First-principles data

Task: estimate the r2SCAN+rVV10 result for NbPo2 in R3m, no. 160.
Answer: interband ε2 (0.5 eV) 7.3, interband ε2 (0.75 eV) 12, interband ε2 (1 eV) 10, interband ε2 (1.25 eV) 8.0, interband ε2 (1.5 eV) 8.3 and interband ε2 (2 eV) 8.0

Task: estimate the DFT (r2SCAN) result for ScHfPSe in R3m, no. 160.
Answer: interband ε2 (0.5 eV) 79, interband ε2 (0.75 eV) 46, interband ε2 (1 eV) 32, interband ε2 (1.25 eV) 22, interband ε2 (1.5 eV) 17 and interband ε2 (2 eV) 9.9

Q: What does DFT (r2SCAN) give for intermetallic ZrRhIrIn in I-4m2, no. 119?
A: The interband ε2 (0.5 eV) is 18, the interband ε2 (0.75 eV) is 14, the interband ε2 (1 eV) is 15, the interband ε2 (1.25 eV) is 16, the interband ε2 (1.5 eV) is 16 and the interband ε2 (2 eV) is 24.

Q: What does DFT (r2SCAN) give for intermetallic YPd4CuAl2 in R-3m, no. 166?
A: The interband ε2 (3 eV) is 7.2 and the interband ε2 (5 eV) is 6.5.

Task: estimate the DFT (r2SCAN) result for the barium gadolinium oxide BaGdO3 in R-3c, no. 167.
Answer: interband ε2 (3 eV) 0.38 and interband ε2 (5 eV) 0.01

Q: What does DFT (r2SCAN) give for intermetallic Sc5Pd2Bi in I4/mcm, no. 140?
A: The interband ε2 (0.5 eV) is 84, the interband ε2 (0.75 eV) is 49, the interband ε2 (1 eV) is 37, the interband ε2 (1.25 eV) is 25, the interband ε2 (1.5 eV) is 20 and the interband ε2 (2 eV) is 11.

Task: estimate the DFT (r2SCAN) result for the ruthenium silver phosphide RuAgP in P4/nmm, no. 129.
Answer: interband ε2 (0.5 eV) 3.5, interband ε2 (0.75 eV) 1.9, interband ε2 (1 eV) 6.3, interband ε2 (1.25 eV) 9.9, interband ε2 (1.5 eV) 11 and interband ε2 (2 eV) 23

Task: estimate the DFT (r2SCAN) result for Sc2ZrNiIr2Al3 in Amm2, no. 38.
Answer: interband ε2 (0.5 eV) 61, interband ε2 (0.75 eV) 41, interband ε2 (1 eV) 33, interband ε2 (1.25 eV) 29, interband ε2 (1.5 eV) 23 and interband ε2 (2 eV) 21